{"compound": "bare AlN(10-10) surface", "system": "surface N atom (bonded to 3 Al, and to Si of the adsorbate; 0.2 Å above the adsorbate-free surface's top heavy atom) beside intact adsorbed SiH3(NMe2), coverage 1.08 per nm²", "method": "r2SCAN ΔSCF on r2SCAN+rVV10 geometries", "remark": "its lab check passed, but had no case like this; at best metastable, as a reacted form is lower", "N 1s binding energy (referenced to the vacuum level of the adsorbate-free surface, calibrated to one measured line) [eV]": 402.19, "ΔEB(N 1s) relative to the substrate line [eV]": 1.09, "N 1s initial-state shift vs. the substrate line [eV]": 1.08, "final-state term of ΔEB(N 1s) relative to the substrate peak [eV]": 0.01}
{"compound": "adsorbate-free Cu (111) facet", "system": "N atom (bonded to H, C and Si, and to Cu of the surface) of intact adsorbed SiH2(NHtBu)2, coverage 0.67 per nm²", "method": "RPBE ΔSCF on r2SCAN+rVV10 geometries", "remark": "its lab check passed, but had no case like this", "N 1s BE (vs. EF, one-point calibration to experiment) [eV]": 398.56}
{"compound": "bare α-Al2O3(0001)", "system": "N atom (bonded to H, and to O and Al of the surface; donating an H bond to O) of intact adsorbed NH, coverage 0.73 per nm²", "method": "PBEsol ΔSCF on r2SCAN+rVV10 geometries", "remark": "less sure, as electrons probably drifted into a level that the hole pulls down", "N 1s binding energy (referenced to the vacuum level of the adsorbate-free surface, calibrated to one measured line) [eV]": 403.68}
{"compound": "TiN(111) slab capped by a complete O plane in place of the next N plane, with one O–H bond per three capping O atoms", "system": "N atom (in C11H24HfN3, which has no bond to the surface; bonded to 2 C and Hf; one of 2 alike) of reacted HfCp(NMe2)3 (turned into C11H24HfN3 (with H from the slab, with no bond to the surface)), coverage 0.62 per nm²", "method": "r2SCAN ΔSCF on r2SCAN+rVV10 geometries", "remark": "its lab check passed, but had no case like this; an idealized termination; other products may be lower; the hole is probably overscreened in this small cell; a charge-transfer final state, so the main line may lie higher", "N 1s BE (vs. EF, one-point calibration to experiment) [eV]": 399.72, "ΔEB(N 1s) relative to the substrate line [eV]": 2.50, "final-state term of ΔEB(N 1s) relative to the substrate peak [eV]": 1.56}
{"compound": "F-terminated m-HfO2(-111) (18.3 F nm⁻²)", "system": "N atom (bonded to 2 H and N, and to Hf of the surface; donating an H bond to F; one of 2 alike) of intact adsorbed N2H4, coverage 0.76 per nm²", "method": "PBEsol ΔSCF on r2SCAN+rVV10 geometries", "remark": "its lab check passed, but had no case like this; the surface is metastable, as it has a lower form; a bond of the surface opens", "N 1s binding energy (referenced to the vacuum level of the adsorbate-free surface, calibrated to one measured line) [eV]": 407.74}
{"compound": "amorphous SiO2 between Ru(0001) electrodes with 1.1 more O per nm²", "system": "added N atom (bonded to 2 Si at 1.65 Å with an angle of 135°; 4.4 Å into the amorphous SiO2 from the electrode's outer plane) at N on O's site (4.4 Å into the amorphous SiO2 from the electrode's outer plane) in a stack", "method": "PBEsol ΔSCF on r2SCAN geometries", "remark": "atoms' shifts narrowly missed their lab check; one small model of the interface; the oxide's binding energies are probably too high", "Fermi-level-referenced N 1s binding energy (calibrated with one measured line) [eV]": 394.48}
{"compound": "bare β-Si3N4(0001)", "system": "N atom (bonded to H, C and Si, and to Si of the surface; donating an H bond to N; N-C 1.51 Å, N-Si 2.17 Å, N-surface Si 1.74 Å) of intact adsorbed SiH2(NHtBu)2, coverage 0.67 per nm²", "method": "PBEsol ΔSCF on r2SCAN+rVV10 geometries", "remark": "its lab check passed, but had no case like this; the surface is metastable, as it has a lower form; partly dissociated, with a bond stretched by over 18%; at best metastable, as a reacted form is lower", "N 1s binding energy (referenced to the vacuum level of the adsorbate-free surface, calibrated to one measured line) [eV]": 403.97, "ΔEB(N 1s) relative to the substrate line [eV]": 1.16}
{"compound": "hydroxylated rutile SnO2(110) with 4.7 terminal and 4.7 bridging OH per nm²", "system": "N atom (in H3N2; bonded to 2 H and N; accepting an H bond from O, donating an H bond to O) of the adsorbed product of the step OH* + N2H4 → NHNH2* + H2O, coverage 0.78 per nm²", "method": "HSE06 ΔSCF on r2SCAN+rVV10 geometries", "remark": "its lab check passed, but had no case like this; the product may have lower forms", "N 1s binding energy (referenced to the vacuum level of the adsorbate-free surface, calibrated to one measured line) [eV]": 405.78}
{"compound": "Si(100)-(2×1):F with F–Si–Si–F dimers", "system": "N atom (in C2H6N; bonded to 2 C, and to Si of the surface) of reacted ZrCp(NMe2)3 (split into C9H17FN2Zr (with F from the slab, on F) and C2H6N (on Si)), coverage 0.85 per nm²", "method": "r2SCAN ΔSCF on r2SCAN+rVV10 geometries", "remark": "its lab check passed, but had no case like this; other products may be lower", "N 1s binding energy (referenced to the vacuum level of the adsorbate-free surface, calibrated to one measured line) [eV]": 404.00}
{"compound": "adsorbate-free Ru (0001) facet", "system": "N atom (bonded to 2 C and Zr) of intact adsorbed ZrCp(NMe2)3, coverage 0.99 per nm²", "method": "r2SCAN ΔSCF on r2SCAN+rVV10 geometries", "remark": "its lab check passed, but had no case like this; partly dissociated, with a bond stretched by over 18%; the hole is probably overscreened in this small cell; a charge-transfer final state, so the main line may lie higher", "N 1s BE (vs. EF, one-point calibration to experiment) [eV]": 398.02}
{"compound": "adsorbate-free Al (111) facet", "system": "N atom (bonded to O, and to 3 Al of the surface) of intact adsorbed NO, coverage 0.91 per nm²", "method": "RPBE ΔSCF on r2SCAN+rVV10 geometries", "remark": "its lab check passed, but had no case like this; at best metastable, as a reacted form is lower", "N 1s BE (vs. EF, one-point calibration to experiment) [eV]": 397.55}
{"compound": "hydroxylated m-ZrO2(-111) at a bridging OH coverage of 4.5 nm⁻²", "system": "N atom (bonded to 3 C, and to Zr of the surface) of intact adsorbed NMe3, coverage 0.75 per nm²", "method": "HSE06 ΔSCF on r2SCAN+rVV10 geometries", "remark": "its lab check passed, but had no case like this", "N 1s binding energy (referenced to the vacuum level of the adsorbate-free surface, calibrated to one measured line) [eV]": 404.56}
{"compound": "bare GaN(10-10) surface", "system": "N atom (in C4H13N2Si; bonded to 2 C and Si) of reacted SiH(NMe2)3 (split into C4H13N2Si (on Ga and N) and C2H6N (on Ga)), coverage 1.01 per nm²", "method": "HSE06 ΔSCF on r2SCAN+rVV10 geometries", "remark": "its lab check passed, but had no case like this; other products may be lower", "N 1s binding energy (referenced to the vacuum level of the adsorbate-free surface, calibrated to one measured line) [eV]": 403.68, "ΔEB(N 1s) relative to the substrate line [eV]": 1.89}
{"compound": "SiO2(101) (α-cristobalite, OSiMe3: 2.4 nm⁻², OH: 2.4 nm⁻²)", "system": "N atom (in a molecule with no bond to the surface; bonded to 2 C and Sn; one of 3 alike) of intact adsorbed Sn(NMe2)4, coverage 0.61 per nm²", "method": "HSE06 ΔSCF on r2SCAN+rVV10 geometries", "remark": "its lab check passed, but had no case like this; one of several forms of this termination; at best metastable, as a reacted form is lower", "N 1s binding energy (referenced to the vacuum level of the adsorbate-free surface, calibrated to one measured line) [eV]": 402.91}
{"compound": "amorphous HfO2 between TaN(001) electrodes with 4.8 more O per nm²", "system": "N atom (bonded to 5 Ta at 2.08 to 2.22 Å; 2.1 Å from the defect's centre; 1.5 Å into the electrode from the electrode's outer plane) at interstitial H (3.2 Å into the electrode from the electrode's outer plane) in a stack", "method": "PBEsol ΔSCF on r2SCAN geometries", "remark": "atoms' shifts narrowly missed their lab check; one small model of the interface; the stack has a lower, rebuilt form", "Fermi-level-referenced N 1s binding energy (calibrated with one measured line) [eV]": 397.46, "N 1s XPS chemical shift from the mean line of the electrode interior in the defect-free stack [eV]": -0.84, "N 1s binding energy shift due to initial-state effects, relative to the line averaged over the electrode interior before the defect is introduced [eV]": -0.92, "final-state contribution to the N 1s core-level shift relative to the mean line inside the electrode without the defect [eV]": 0.08}
{"compound": "clean (100) facet of the cubic polymorph of TaN (distorted structure)", "system": "surface N atom (bonded to 3 Ta, and to W of the adsorbate; 0.7 Å above the adsorbate-free surface's top heavy atom) beside intact adsorbed W(NtBu)2(NMe2)2, coverage 0.65 per nm²", "method": "RPBE ΔSCF on r2SCAN+rVV10 geometries", "remark": "its lab check passed, but had no case like this; the thin slab distorts; the surface is metastable, as it has a lower form; the slab is probably too thin, so it may be 0.4 eV off; at best metastable, as a reacted form is lower; a bond of the surface opens", "N 1s BE (vs. EF, one-point calibration to experiment) [eV]": 397.03, "ΔEB(N 1s) relative to the substrate line [eV]": -1.42}